* WTa3C2 (space group P3m1, #156): PBEsol resistivity times mean free path, ρλ (in the basal plane) 15.18 10⁻¹⁶ Ω m², resistivity times mean free path, ρλ (along c) 13.57 10⁻¹⁶ Ω m², Poisson's ratio (Hill average) 0.271, longitudinal speed of sound in a polycrystal 5.610 km/s, transverse speed of sound in a polycrystal 3.146 km/s, elastic Debye temperature 440.4 K